Simulation summary

BeB10C4 (space group C2) by r2SCAN+rVV10 → volume 7.0 Å³ per atom
PbSr$_2$(111) slab (space group Pnma) by r²SCAN → surface energy 0.58 J/m²